Interstitial H (charge +1) in amorphous InGaO_x (In/Ga = 1/2) was studied in r2SCAN (remark: not checked against measurements; a learned potential made the glass; with the core hole its sign may differ; some sites aren't minima in HSE06; some sites include a lasting rearrangement of the glass), where its scatter (1σ) of the initial-state O 1s binding-energy shift among 32 sites, each averaged over the non-hydroxyl O within 4 Å of the defect, relative to the same atoms without it equals 0.06 eV.